Simulation summary

Mg substituting for Tl in AgTl2CrCl6 [C2/m] (1 in 8) was studied in HSE (remark: doubtful), where its computed width of the largest electronic gap close to E_F equals 1.787 eV. In the lab, GeS2 (amorphous, glass) shows an optical gap of 3.2 eV (approximate). GeS2 [P42/nmc] was studied in HSE06+D3(BJ), where its computed width of the largest electronic gap close to E_F equals 2.372 eV and its computed energy separation between the highest filled and lowest empty states equals 2.372 eV. The neutral Y_Ag defect in AgBaSSe2Y [Cmcm] (36-atom simulation cell) was studied in HSE (remark: doubtful: the moment doesn't fit the electron count, so bands are partly filled on this k-mesh), where its computed width of the largest electronic gap close to E_F equals 2.207 eV, its computed energy separation between the highest filled and lowest empty states equals 0.000 eV, its net μ_spin per cell equals 1.25 μ_B and its largest on-site spin moment equals 0.241 μ_B. Within LAK, the Al_Zn defect (site 1 of 3) in MgO6Zn5 [P2] (1 of 10 replaced) is found to have a computed width of the largest electronic gap close to E_F of 1.828 eV and a computed energy separation between the highest filled and lowest empty states of 0.000 eV.